Calculations on C40 NbSi2 (P6422) (-3.6% biaxial strain in the (0001) plane) with PBEsol yield an electronic density of states near the Fermi level (within about 0.2 eV) of 0.444 states/eV per atom, a strain energy E_s of 55.55 meV atom⁻¹ and an average of the two in-plane principal stresses (tension taken as positive) of -17.64 GPa. With PBE+D3(BJ), we obtain for S3 Sb4 Se3 (Pm) ((001) plane strained biaxially by -1.2%) a length of lattice vector a of 11.00 angstrom, a lattice parameter b of 3.868 angstrom, a lattice parameter c of 11.54 angstrom, a mass density of 5.550 g cm⁻³, a mean nearest-neighbour distance of 2.615 angstrom and a min. Sb–1NN distance of 2.506 angstrom. Calculations on B2NSb (R3m) with r2SCAN (remark: doubtful: it includes the strain energy of another functional's geometry) yield a heat of formation of 0.8 eV atom⁻¹. With PET-OMat-S+D3(BJ) (machine-learned potential), we obtain for Al2 As1 Sb1 (P3m1) (lattice fixed to that of Ga₂AsSb) a single-crystal elastic constant C44 of 28.47 GPa, a ν_VRH of 0.280, an aggregate compressional wave velocity V_P of 5.074 km/s, a transverse elastic wave velocity in the polycrystal of 2.806 km/s and an elastic Debye temperature θ_D of 314.7 K. With PBE, we obtain for Li4 O1 S3 Zr1 (Cmc2₁) (+1.6% uniaxial strain parallel to [100]) a harmonic mean of the directional hole effective masses of 1.196 m₀, a strain energy E_s of 0.621 meV atom⁻¹ and a uniaxial stress (tension positive) of 0.797 GPa. Calculations on Ge3TiO8 (Cmmm) with SevenNet-0 (machine-learned potential) (remark: doubtful: it relaxed to a cell whose proportions differ from the given one's by over 8%) yield a heat of formation of -1.5 eV atom⁻¹. Calculations on Ni2 Pt1 (Cmmm) with WC yield a magnetic moment of 0.5 μ_B/atom. Calculations on ruthenium tetroxide (C2/c) (under 4 GPa) with r²SCAN+D3(BJ) yield a computed band-gap energy of 2.3 eV.